Simulation summary

With PBE, we obtain for the (100) surface of AgCuNiSn (Pmn21) (6.7 Å film) a mean nearest-neighbour (NN) spacing of 2.671 Å, a film thickness (nucleus to nucleus) of 4.832 Å and a closest atom–atom distance of 2.617 Å.
With PW91, we obtain for fcc Co a net spin moment of 1.6 Bohr magnetons per atom. In the lab, it shows a saturation moment per atom of 1.7 μB (fcc, approximate value).
Calculations on MgCd2Cl6 (P-31m) with SevenNet-0+D3(BJ) (machine-learned potential) yield a ΔEf of -1.5 eV/atom.
With optB88-vdW, we obtain for monoclinic In3Al2As4Sb (Cm, No. 8) a theoretical minimum direct band gap of 0.276 eV.